Calculated properties

* a-SiO₂ (4.1 F/nm²), surface O atom (bonded to 2 Si, and to Al of the adsorbate; 0.9 Å below the adsorbate-free surface's top heavy atom) beside reacted AlMe2Cl (split into CH3AlCl (on O) and CH3 (on Si)), θ = 0.69 nm⁻²: r²SCAN+rVV10 (remark: one small patch, and a learned potential made the glass; the surface is metastable, as it has a lower form; other products may be lower) interatomic distance between bonded O and Si atoms 1.69 Å, bond length between surface O and adsorbate Al 2.06 Å